Simulation summary

Compound, System, Theory, Remark, O K-edge absorption onset at a cross section of 0.25 Mb [eV], Intensity-weighted mean energy of the O K-edge absorption (528–548 eV) [eV], Photon energy of the 1st of 2 absorption maxima at the oxygen K edge [eV], Energy of the 2nd of 2 peaks in the O K-edge XANES [eV]
non-crystalline InGaZnO4, "O atom (neighbours Zn at 2.02 Å (which has 3 O), Zn at 2.03 Å (4 O), In at 2.16 Å (6 O), In at 2.17 Å (6 O); 2.52 Å from the defect) at an O vacancy (charge 0; the missing O was bonded to 1 Ga and 2 Zn; nearest metals Ga at 1.5 Å, Zn at 1.5 Å, Zn at 2.2 Å, Ga at 3.2 Å and Ga at 3.6 Å), 1 eV broadening, energy scale calibrated to ZnO's measured peak", r2SCAN with a full core hole, such values missed their lab check; a learned potential made the glass, 531.63, 538.59, 533.2, 538.7